Simulation summary

r²SCAN predicts that the (0 0 1) facet of CaRhIn (Pnma, orthorhombic) (outermost layer Ca, subsurface Rh) has an E$_{vac}$ − E$_F$ of 2.99 eV.

r²SCAN gives the (0 0 1) facet of LaIrIn$_2$ (Cmcm, orthorhombic) (outermost layer In, subsurface LaIr) an E$_{vac}$ − E$_F$ of 3.92 eV.

r²SCAN gives the neutral point defect V$_\text{O}$ in Ba$_3$YIr$_2$O$_9$ (P6$_3$/mmc, hexagonal) (Wyckoff site 6h, x = 0.51, y = 0.02, z = 0.25, oxygen-rich growth) an energy of formation of 3.27 eV.

r2SCAN with HSE06 band edges gives the point defect V$_\text{As}$ in ordered GaAs$_{0.75}$P$_{0.25}$ (P-43m, cubic) a (2−/3−) level relative to the valence band maximum of 1.57 eV and a (2−/3−) level's depth below the conduction band minimum of 0.10 eV.

r2SCAN with HSE06 band edges predicts that the point defect V$_\text{Si}$ in BaCa$_2$MgSi$_2$O$_8$ (P-3, trigonal) (optimal growth conditions for forming the defect) has a formation energy (charge +3, Fermi level at VBM) of 0.81 eV, a formation energy (charge +2, Fermi level at VBM) of 1.44 eV, a formation energy (charge +1, Fermi level at VBM) of 3.17 eV, a formation energy (charge 0, Fermi level at VBM) of 5.06 eV, a formation energy (charge -1, Fermi level at VBM) of 7.88 eV and a formation energy (charge -2, Fermi level at VBM) of 11.09 eV.

r²SCAN predicts that a random solid solution of PdSi$_{0.25}$Ge$_{0.75}$ (Pnma, orthorhombic) has a formation energy of -0.44 eV per atom.

r²SCAN gives the (0001) facet of BaAg$_2$S$_2$ (P-3m1, trigonal) (outermost layer Ag, subsurface S) a filled surface-state level above E$_v$ of 0.21 eV and a mean in-plane tensile surface stress of 0.4 N/m.

r2SCAN+U predicts that a random solid solution of LuNi$_{0.375}$V$_{0.625}$O$_3$ (Pnma, orthorhombic) has a mean absolute spin magnetic moment within V atomic spheres of 1.10 μ_B and a mean absolute spin magnetic moment within Ni atomic spheres of 1.67 μ_B.

r²SCAN predicts that Ge$_\text{i}$ migration in diamond-cubic Si (doubly positive) (remark: In r2SCAN, at the highest saddle, a mostly empty level lies below the host's valence edge, so the defect may not quite hold this charge there) has a ΔE$_m$ for three-dimensional migration of 1.44 eV.

r2SCAN with HSE06 band edges gives the point defect Mg$_\text{Li}$ in Li$_4$UO$_5$ (I4/m, tetragonal) an emission linewidth at 300 K for hole capture by the 0 charge state of 0.49 eV.

r2SCAN with HSE06 band edges predicts that Tb on In's site in Ba2InNbO6 (Fm-3m) (in the growth that favours it most) (remark: further charges may be stable) has a formation energy (E$_F$ = E$_g$/2) of 0.25 eV.

r2SCAN+rVV10 with HSE06 band edges gives interstitial Nb in sulvanite Cu3NbTe4 (P-43m) (in the growth that favours it most) a formation energy (charge +3, Fermi level at VBM) of 1.02 eV, a formation energy (charge +2, Fermi level at VBM) of 1.00 eV, a formation energy (charge +1, Fermi level at VBM) of 1.35 eV, a formation energy (charge 0, Fermi level at VBM) of 2.38 eV and a formation energy (charge -1, Fermi level at VBM) of 3.71 eV.

r²SCAN gives the (0 0 1) facet of LaMg$_4$Pd (Pmma, orthorhombic) (outermost layer La, subsurface 2 Mg) a mean in-plane tensile surface stress of 1.2 N/m.

r2SCAN+U gives Sr2CoMoO6(20-1) surface (C2/m) (half a layer of Co termination above O) a surface formation energy of 1.15 J m⁻².

r2SCAN with HSE06 band edges predicts that Mg on In's site in Ag2InGaO4 (P-3m1) has a (0/−) level relative to the valence band maximum of 0.16 eV and a (0/−) level's depth below the conduction band minimum of 1.59 eV.

r²SCAN gives Ba2ZnB6O12(001) surface (P-1) (Zn termination above O) a change in distance of the outermost Zn atoms from the slab midplane on relaxation of -0.34 Å.

r2SCAN+rVV10 gives the (100) surface of C9H9ClCuN5 (P-1) (ending in H (out of CNH) over C (out of CH), 2 H (out of C2H3), C2H (out of C2H3), H (out of CH), C, CN (out of CNH) and N, from the bulk band edges) a conduction band minimum below the vacuum level of 2.31 eV.

HSE06 gives SrOs2O8 (C2/m) a theoretical single-layer band gap of 1.65 eV.

r2SCAN with HSE06 band edges predicts that the point defect C$_\text{N}$ in Zn$_2$Sn$_2$As$_3$N (C2, monoclinic) (at the chemical potentials of the host's decomposition phases) has a formation energy (charge 0, Fermi level at VBM) of 2.35 eV and a formation energy (charge -1, Fermi level at VBM) of 2.36 eV.

r²SCAN gives L12 Cu$_3$Ag a volume per atom of 12.9 Å³/atom.

r2SCAN with HSE06 band edges predicts that interstitial Al in AlTaO4 (C2/m) has a zero-phonon line for hole capture in charge state +2 of 3.15 eV, a relaxation energy E$_{rel}$ (hole capture, initial charge +2) of 1.10 eV, a mean energy of the phonons coupled to hole capture by a centre of charge +2 of 65 meV, a classical barrier for nonradiative hole capture in charge state +2 of 0.95 eV, a PL peak position for radiative hole capture by the +2 charge state of 2.05 eV and an emission linewidth at 300 K for hole capture by the +2 charge state of 0.68 eV.

HSE06 gives the point defect Cl$_\text{O}$ in CuNbO$_3$ (P2$_1$/c, monoclinic) (4e Wyckoff site, (x, y, z) = (0.25, 0.62, 0.01)) (remark: further charges may be stable) a (+/0) level relative to the valence band maximum of 1.82 eV and a (+/0) level's depth below the conduction band minimum of 0.00 eV.

r²SCAN gives the (1 1 0) facet of MgTaCoIr (F-43m, cubic) (outermost layer MgTaCoIr, subsurface MgTaCoIr) a surface formation energy of 2.27 J m⁻².

r²SCAN gives the (0 0 1) facet of La$_4$Sn$_2$O (I4/mmm, tetragonal) (outermost layer La, subsurface Sn) a mean in-plane tensile surface stress of 1.6 N/m.